DFT results

According to AFQMC on cohesion (with the RPA's size correction), KCuF<sub>4</sub> (C2/m, No. 12) has an AFQMC cohesive energy of 3.26 eV/atom and a relative correlation contribution to the cohesive energy of 36 %.
According to AFQMC on cohesion (with the RPA's size correction), cesium octahydrotriborate (CsB<sub>3</sub>H<sub>8</sub>) (Cmcm, No. 63) has an AFQMC cohesive energy of 3.39 eV/atom and a relative correlation contribution to the cohesive energy of 23 %.
According to AFQMC on cohesion (with the RPA's size correction), aluminum antimonate (AlSbO<sub>4</sub>) (Cmmm, No. 65) has an AFQMC cohesive energy of 5.22 eV/atom and a relative correlation contribution to the cohesive energy of 42 %.
According to AFQMC on cohesion (with the RPA's size correction), TlAgF<sub>6</sub> (P-1, No. 2) has an AFQMC cohesive energy of 2.65 eV/atom and a relative correlation contribution to the cohesive energy of 56 %.